| compound | system | functional | remark | log10 of the rate constant in cm³ molecule⁻¹ s⁻¹ (100 °C, high-pressure limit) | log10 of the rate constant in cm³ molecule⁻¹ s⁻¹ (200 °C, high-pressure limit) | log10 of the rate constant in cm³ molecule⁻¹ s⁻¹ (300 °C, high-pressure limit) | log10 of the rate constant in cm³ molecule⁻¹ s⁻¹ (400 °C, high-pressure limit) |
|---|---|---|---|---|---|---|---|
| Pt(CH2CHCH2)2 + CH3OH → Pt(CH2CHCH2)(CH3O) + CH3CHCH2 (gas-phase protonolysis) | - | transition-state theory with Eckart tunneling on r2SCAN-D4//ωB97X-D3(BJ) | the same calculation in ωB97M-V missed its lab check on rates | -19.9 | -18.6 | -17.8 | -17.2 |
| gas-phase reaction Mo(CO)5 + SiH3OH → MoH(OSiH3)(CO)5 | second reactant: a molecular model of a lone silanol, in its smallest model; surface modeled: silica | transition-state theory with Eckart tunneling on ωB97M-V//ωB97X-D3(BJ) | not checked against measurements | -25.3 | -23.1 | -21.5 | -20.4 |